Calculated properties

an adlayer of atomic O on Ni(111), 0.85 nm² cell / rev-vdW-DF2 (remark: not checked against measurements; the surface itself rearranges) / mean energy of formation per adsorbate from O2(g) at 14.2 per nm² -1.61 eV